| formula | case | theory | remark | integrated spin magnetization in the atom's Voronoi volume [electrons] |
|---|---|---|---|---|
| Si | defect pair of Ge at a substitutional site and a lattice vacancy, charge +1, spin 1/2, about Cs symmetry, nucleus: Ge with 3 Si at 2.40 to 2.44 Å, part of the defect, 3.78 Å from the atom with the most spin | r2SCAN on HSE06 geometries | sensitive to the k-mesh | 0.064 |